## first transition state in the aqueous cleavage of the Si-F bond of Si(SiH3)3-F (a cluster model of silicon after a halogen's etch) by water, 6 further explicit waters, in pure water, associative path; at this point: Si-O forms and H transfer
B3LYP-D4/C-PCM results
d(Si–F) for the bond to the leaving group: 1.804 Å
magnitude of the imaginary wavenumber: 292 cm-1
Si-O distance (forming bond): 1.976 Å
angle between the forming bond and the leaving-group bond: 177 °

## the reactant complex of the gas-phase ligand exchange MoF5 + SiH3N(CH3)2 → Mo(N(CH3)2)F4 + SiH3F, doublet
ωB97X-D3(BJ) results
r_Si–F (bond formed during the reaction): 2.71 Å
Mayer bond order for the silicon–fluorine bond established in the course of the reaction: 0.05

## gas-phase formation of SiF3N(CH3)2 and H2 from SiHF2N(CH3)2 and HF by protonolysis
ωB97X-D3(BJ) results
distance between the newly bonded Si and F atoms in the first product: 1.58 Å
MBO(Si–F) for the new bond in the first product: 1.15
Hirshfeld partial charge on the Si atom of the first product: 0.60 e
bond length d_H-H (new bond in product 2): 0.76 Å
MBO of the newly formed H–H bond in the second product: 1.00

## gas-phase formation of SiH2F2 and BH2F from SiHF3 and BH3 via ligand exchange
ωB97X-D3(BJ) results
Si–F bond distance (reacting bond, first reactant): 1.58 Å
Si–F Mayer bond order in the first reactant (reacting bond): 1.16
q(Si) (Hirshfeld, reactant 1): 0.61 e
bond distance d(B–H) (reactant 2, reacting bond): 1.20 Å
Mayer's bond order for the reacting boron-hydrogen bond in the second-listed reactant: 0.98
Hirshfeld atomic charge q(B) in the second reactant: 0.18 e